(100) Ti3Co5B2 surface (P4/mbm) by DFT-r2SCAN => surface energy 2.8 J/m2